First-principles data

[DFT-HSE06] CsCaMnCl6 (C2), (100) surface, 3.5 Å film: ionization energy = 7.8 eV
[DFT-PBEsol] O₈Pd₃Zn₂ (C2/m, no. 12): E_form = -0.7 eV/atom
[vdW-DF2] Ti3TaC (C2/m), O substituting for C, 1 in 6: electronic DOS in a window of about ±0.4 eV centered on the Fermi energy = 1.009 states/eV per atom
[rVV10] Ta2NbWS8 (P3m1), Se substituting for S (site 4 of 8), 1 in 32: energy of substitution = 0.7 eV
[DFT-r2SCAN] Ti8C3P2N3 (P-3m1): E_form = -1.4 eV/atom
[DFT-HSE06] Hg₅Mn₂, slab cut parallel to the (100) plane, thickness ~10 Å, Au replacing the outermost Hg atoms: vacuum work function = 4.4 eV
[HSE12] CdI₆Pb₂ (P3̄1m, no. 162): calculated E_gap = 3.4 eV
[DFT-r2SCAN] CaLaSr₂Te₄ (P2/m, no. 10): E_form = -1.9 eV/atom
[DFT-HSE06] AgInSe₂ (R3̄m, no. 166): calculated energy of the lowest unoccupied state relative to the highest occupied state = 0.197 eV
[PET-MAD-S 1.6 (machine-learned potential)] C₅Si₄W (R3m, no. 160), substitutional Nb on the W site, 1/4 substitution: energy of substitution = -0.9 eV
[DFT-HSE06] Ca₃Ge₄Pt₂Rh₂ (Immm, no. 71), neutral Ge monovacancy (3-fold site), relative to the pure elements, supercell of 33 atoms (remark: doubtful: it includes the strain energy of another functional's geometry): E_form = 1.7 eV
[DFT-HSE06] Co₃GaMg₂ (R3̄m, no. 166), neutral Ga-on-Co antisite defect, 24 atoms per supercell: electronic DOS in a window of about ±0.4 eV centered on the Fermi energy = 0.265 states/eV per atom, spin polarization near E_F = -9.17 %, total magnetization of the cell = 20.07 μB, largest on-site spin moment = 1.942 μB
[DFT-PBEsol] Co₃Ru (P3̄m1, no. 164), (101̄0) slab, thickness t = 6.7 Å: surface energy γ = 2.6 J/m²
[DFT-PBEsol] Ge₃Pt₄TaY₂ (C222, no. 21): a-axis length = 5.784 Å, b-axis length = 5.850 Å, length of lattice vector c = 10.86 Å
[DFT-PBEsol] BaSr3Se3Te (Immm): average volume per atom = 33 Å³/atom
[DFT-r2SCAN] AlAs₆In₅ (P1̄, no. 2), neutral In-on-Al antisite defect, relative to the pure elements, supercell of 48 atoms: E_form = 0.1 eV